Calculated properties

crystal  method  remark  step-edge exchange rate per path for adatom descent at 25 °C [s⁻¹]  step-edge exchange rate per path for adatom descent at 100 °C [s⁻¹]  step-edge exchange rate per path for adatom descent at 250 °C [s⁻¹]  step-edge exchange rate per path for adatom descent at 400 °C [s⁻¹]
single Fe atom adsorbed at a close-packed step of Mo(110)  transition-state theory on PBEsol with r2SCAN+rVV10's prefactor  the same calculation in r2SCAN+rVV10 missed its lab check on barriers; the prefactor is assumed, and may be tenfold off  0.48  160  120000  4.9e+06
single Al atom adsorbed at an A-type, square-microfaceted step of Ag(111)  transition-state theory on PBEsol with r2SCAN+rVV10's prefactor  the same calculation in r2SCAN+rVV10 missed its lab check on barriers; the adatom is metastable, as it's lower once it enters or rearranges the surface; the prefactor is assumed, and may be tenfold off; only a scale, as the barrier is under 3 kT  1.5e+12  1.7e+12  1.9e+12  2.1e+12
lone Mg adatom on stepped Au(111) at the B step (triangular microfacet)  transition-state theory on r2SCAN+rVV10  this method missed its lab check on barriers; the prefactor is assumed, and may be tenfold off; only a scale, as the barrier is under 3 kT  1.8e+11  3e+11  5.1e+11  6.9e+11